Calculated properties

When monoclinic YScTa₂O₈ [P2, No. 3] (+1.6% biaxial strain in the (001) plane) is calculated with SevenNet-l3i5 (machine-learned potential), the E_strain is 4.813 meV atom⁻¹ and the mean biaxial stress (tension positive) is 3.752 GPa. When rhombohedral Mo₃Cr₃Si₂ [R32, No. 155] (+1.5% uniaxial strain along [0001]) is calculated with CHGNet 0.3.0 (machine-learned potential), the E_strain is 1.441 meV atom⁻¹ and the uniaxial normal stress (compression negative) is 2.226 GPa. We ran r²SCAN on SnSiGe2 [Cm] (-1% biaxial strain in the (001) plane) and found that its E_strain is 2.295 meV atom⁻¹ and its mean biaxial stress (tension positive) is -1.416 GPa. When La3Y3TaNbO14 [P1] (-1.6% biaxial strain in the (001) plane) is calculated with SevenNet-0 (machine-learned potential), the E_strain is 4.671 meV atom⁻¹ and the mean biaxial stress (tension positive) is -3.322 GPa. We ran GGA-PBE on trigonal MgCd₂PAs [P3m1, No. 156] (+3.6% uniaxial strain along [11-20]) and found that its E_strain is 3.047 meV atom⁻¹ and its uniaxial normal stress (compression negative) is 1.244 GPa. We ran GGA-PBEsol on tetragonal GeSiO₄ [I-4, No. 82] (+2% uniaxial strain along [001]) and found that its E_strain is 0.870 meV atom⁻¹ and its uniaxial normal stress (compression negative) is 0.992 GPa. We ran MACE-MPA-0 (machine-learned potential) on FeCoSi4 [R-3m] (+1.2% biaxial strain in the (0001) plane) and found that its E_strain is 3.315 meV atom⁻¹ and its mean biaxial stress (tension positive) is 3.380 GPa. We ran PET-OMat-S+D3(BJ) (machine-learned potential) on 3C-SiC [F-43m] (+2.4% shear strain between [001] and [110]) and found that its E_strain is 4.311 meV atom⁻¹ and its stress in shear is 5.719 GPa. We ran bond-order (force field) on wurtzite CdTe (+1% uniaxial strain along [1-100]) and found that its E_strain is 0.463 meV atom⁻¹ and its uniaxial normal stress (compression negative) is 0.431 GPa. We ran CHGNet 0.3.0 (machine-learned potential) on tetragonal MnFe₄ [I4/mmm, No. 139] (+1% biaxial strain in the (001) plane) (remark: doubtful: it relaxed to a cell whose proportions differ from the given one's by over 8%) and found that its E_strain is 0.335 meV atom⁻¹ and its mean biaxial stress (tension positive) is 0.648 GPa. We ran GGA-PBE on tetragonal GaAlP₂ [P-4m2, No. 115] (+2% biaxial strain in the (001) plane, other dimensions held) and found that its E_strain is 8.881 meV atom⁻¹ and its mean biaxial stress (tension positive) is 3.353 GPa. We ran SevenNet-l3i5 (machine-learned potential) on orthorhombic Ga₂Al₂AsP₃ [Fmm2, No. 42] (+1% uniaxial strain along [010]) and found that its E_strain is 0.662 meV atom⁻¹ and its uniaxial normal stress (compression negative) is 0.991 GPa. When WMoS3Se [P3m1] (-1.5% biaxial strain in the (0001) plane) is calculated with rev-vdW-DF2, the E_strain is 7.247 meV atom⁻¹ and the mean biaxial stress (tension positive) is -4.224 GPa. When 1T-SnS₂ (+2.25% shear strain between [11-20] and [0001]) is calculated with LDA (remark: doubtful: it includes the strain energy of another functional's geometry), the E_strain is 0.281 meV atom⁻¹. We ran MACE-MPA-0+D3(BJ) (machine-learned potential) on trigonal TiSn₃Se₈ [P-3m1, No. 164] (+2% uniaxial strain along [1-100]) and found that its E_strain is 2.585 meV atom⁻¹ and its uniaxial normal stress (compression negative) is 1.663 GPa. When hexagonal Gd₂O₃ [P-3m1, No. 164] (+1% biaxial strain in the (0001) plane, other dimensions held) is calculated with LDA (VWN) (remark: doubtful: it includes the strain energy of another functional's geometry), the E_strain is 11.92 meV atom⁻¹.